Simulation summary

ωB97M-V/SMD//B3LYP-D4 with no outer waters gives the aqueous complex-formation reaction Ce(HO₂)₂(H₂O)₅⁺ + HO₂⁻ = Ce(HO₂)₃(H₂O)₃⁰ + 2 H₂O (ligand, in any protonation state: peroxide) (remark: this method missed its lab check; the method's mean absolute error on like measurements is 8.1 log units) a log10 of the stability constant at 25 °C of 9.9 and a standard Gibbs free energy change for the reaction at 25 °C of -56.3 kJ/mol.
rev-vdW-DF2 with HSE06 band edges gives Mgᵢ in monoclinic Al₃YN₄ [Cm] (ordered alloy, elemental reference states for all atomic chemical potentials) (remark: a lower state may be missing; not checked against measurements) a midgap formation energy of 0.88 eV and a most stable charge state with the Fermi level at midgap of 2 e.
ωB97M-V//r2SCAN+rVV10 gives the reaction Mn* + 2 Cl* + TMEDA(g) → Mn vacancy + MnCl2(TMEDA)(g) (TMEDA = tetramethylethylenediamine) at a top Mn atom (originally bonded to 5 Cl) on MnCl₂(10-14) (surface area of 1.58 nm² per cell) (remark: not checked against measurements) a ΔE_rxn per atom removed (overall reaction) of 0.92 eV.
HSE06 on r2SCAN+rVV10 geometries gives the monoclinic P21/c phase of HfO₂ with 75% of its cations replaced by Zr plane by plane in adjacent cation planes normal to a of the polar phase (unstrained Zr₂₄Hf₈O₆₄ supercell) (remark: not checked against measurements) an E − E_Pca2_1 of -63.8 meV per formula unit.